Calculated properties

crystal & system & theory & result \\
\hline
gas-phase ligand exchange PtH(CH3)2Cp + AlH3 → PtH2(CH3)Cp + AlH2(CH3) & - & ωB97X-D3(BJ) & bond length r(Pt–C) (reactant 1, reacting bond) 2.05 Å; Mayer bond order of the reacting Pt-C bond in the first reactant 0.91; q(Pt) (Hirshfeld, reactant 1) 0.42 e; reacting Al-H bond distance in reactant 2 1.59 Å; Mayer bond order (MBO) of the reactive Al–H bond in the second reactant 0.95; charge on the aluminum centre in the second reactant by Hirshfeld partitioning 0.49 e \\
transition state of the gas-phase ligand exchange Pt(CH3)3Cp + AlCl3 → Pt(CH3)3Cl + AlCpCl2 & S = 0 pathway, step 1 of 2 & ωB97X-D3(BJ) & length of the Pt–C bond that is cleaved in the reaction 2.37 Å; MBO(Pt–C) for the bond broken during the reaction 0.87; length of the Al–Cl bond that is cleaved in the reaction 2.12 Å; MBO(Al–Cl) for the bond broken during the reaction 1.03; r(Pt–Cl) for the bond made in the reaction 3.33 Å; Mayer bond order for the platinum–chlorine bond established in the course of the reaction 0.13 \\